Calculated properties

Formula	Symmetry	Case	Theory	Remark	Result
tetragonal Sr2Mn2OTe2F2	I4/mmm, no. 139	constrained to the Sr2Mn2OSe2F2 lattice	vdW-DF2	-	density of states within about 0.2 eV of the Fermi level 0.130 states/eV per atom; largest spin moment on one atom 4.011 μB
trigonal titanium niobium phosphide (TiNbP2)	P-3m1, no. 164	-	PBEsol	without LO-TO splitting	highest zone-center phonon 394 cm-1
tetragonal sodium magnesium tin selenide (Na2MgSnSe4)	I-4, no. 82	pressure: 2 GPa	r2SCAN	-	calculated smallest direct gap 2.159 eV
Zn2CdHgSe4	I-42m	-	rev-vdW-DF2	-	volume 26.6 Å³/atom
orthorhombic intermetallic Sc2Ni2Pb	Immm, no. 71	-	PET-OMat-S (machine-learned potential)	without LO-TO splitting	highest zone-center phonon 259 cm-1
monoclinic ordered Hf0.25Zr0.75C	Cm, no. 8	constrained to the HfZr3B4 lattice	PBEsol	without LO-TO splitting	highest zone-center phonon 517 cm-1
rhombohedral HgAl4As4Se	R3m, no. 160	-	r2SCAN	-	electron effective mass 0.13 m_e
trigonal ordered ZnS0.5Te0.5	P3m1, no. 156	-	PET-MAD-S 1.6 (machine-learned potential)	-	lowest optical phonon at the zone centre (negative if imaginary) 31.05 cm⁻¹
orthorhombic intermetallic WPt2	Immm, no. 71	-	r2SCAN+D3(BJ)-ATM	-	density of states within about 0.2 eV of the Fermi level 0.532 states/eV per atom; mean Fermi velocity 5.869 10⁵ m/s
trigonal intermetallic CaScCu2Pb2	P-3m1, no. 164	+1% equibiaxial strain in (0001)	HSE06	-	lowest optical phonon at the zone centre (negative if imaginary) 55.71 cm⁻¹
rhombohedral ordered Cd0.75Zn0.25S	R3m, no. 160	-	PBEsol	-	density 4.717 g/cm³; mean distance to the nearest neighbour 2.446 Å; lattice constant a 4.030 Å; lattice constant c 39.85 Å; mean distance from the Cd site to its 4 nearest neighbours 2.507 Å
trigonal cadmium mercury zinc selenide (Cd3HgZn2Se6)	P3m1, no. 156	constrained to the Cd3HgZn2S6 lattice	r2SCAN+D3(BJ)	-	calculated band gap 1.02 eV